AgCu₂Ni intermetallic (F4̄3m) was studied in DFT (LDA), where its density of states within about 0.2 eV of the Fermi level equals 0.425 states/eV per atom and its mean Fermi velocity equals 6.240 10⁵ m/s. Within r²SCAN+rVV10, VSi3 (Pm-3n) (on the lattice of VGe3) is found to have a density of states within about 0.2 eV of the Fermi level of 0.483 states/eV per atom, a spin polarisation near the Fermi level of -46.54 % and a largest spin moment on one atom of 1.687 μB. Within DFT-r2SCAN, Sr2NbTiO6 (P4/mmm) is found to have a density of states within about 0.2 eV of the Fermi level of 0.218 states/eV per atom. InBP₂ (P6̄m2) (cell parameters taken from GaBP₂) was studied in rVV10, where its density of states within about 0.2 eV of the Fermi level equals 0.098 states/eV per atom. FeMnAsCl (Pmm2) was studied in rev-vdW-DF2, where its density of states within about 0.2 eV of the Fermi level equals 0.585 states/eV per atom, its mean Fermi velocity equals 2.728 10⁵ m/s, its spin polarisation near the Fermi level equals 49.79 % and its largest spin moment on one atom equals 2.459 μB. CoNiCu (I4mm) was studied in DFT-PBE, where its density of states within about 0.2 eV of the Fermi level equals 0.903 states/eV per atom, its mean Fermi velocity equals 3.148 10⁵ m/s, its spin polarisation near the Fermi level equals -64.41 % and its largest spin moment on one atom equals 1.719 μB. Zr₂NbCN₂ (P3̄m1) was studied in revTPSS, where its density of states within about 0.2 eV of the Fermi level equals 0.322 states/eV per atom. Within DFT-PBE, Ge₂SiC (Pmm2) is found to have a density of states within about 0.2 eV of the Fermi level of 0.229 states/eV per atom and a mean Fermi velocity of 9.129 10⁵ m/s. Within DFT-PBEsol, CdZn2 (P6/mmm) is found to have a density of states within about 0.2 eV of the Fermi level of 0.276 states/eV per atom, an elastic constant C11 of 126.6 GPa, an elastic constant C12 of 68.94 GPa, an elastic constant C13 of 50.12 GPa, an elastic constant C33 of 73.26 GPa and an elastic constant C44 of -9.12 GPa. LiCaMg₂ intermetallic (P4/mmm) (+3.6% equibiaxial strain in (001), other strain components zero) was studied in PBE+D3(BJ), where its density of states within about 0.2 eV of the Fermi level equals 0.558 states/eV per atom and its mean in-plane stress, positive in tension equals 1.908 GPa. AgAu₂Sn intermetallic (F4̄3m) was studied in DFT-PBEsol (remark: doubtful), where its density of states within about 0.2 eV of the Fermi level equals 0.266 states/eV per atom. Within DFT-PBEsol, WP (P-6m2) (-3% biaxial strain in the (0001) plane) is found to have a density of states within about 0.2 eV of the Fermi level of 0.341 states/eV per atom, a mean Fermi velocity of 7.566 10⁵ m/s, an energy relative to the unstrained cell of 35.01 meV/atom and a mean in-plane stress, positive in tension of -13.35 GPa. the calcium beryllium germanide CaBe₂Ge₂ (P4/nmm) was studied in DFT-r2SCAN, where its density of states within about 0.2 eV of the Fermi level equals 0.121 states/eV per atom. Within DFT (LDA), BiNb₂Ge₂Sb (P4mm) (under biaxial strain of -1.6% in the (100) plane) is found to have a density of states within about 0.2 eV of the Fermi level of 0.288 states/eV per atom. B1 HfN was studied in LDA+SOC, where its density of states within about 0.2 eV of the Fermi level equals 0.296 states/eV per atom and its mean Fermi velocity equals 10.89 10⁵ m/s. Au₂PdIn intermetallic (Pmmm) was studied in DFT-PBEsol, where its density of states within about 0.2 eV of the Fermi level equals 0.465 states/eV per atom and its mean Fermi velocity equals 6.410 10⁵ m/s.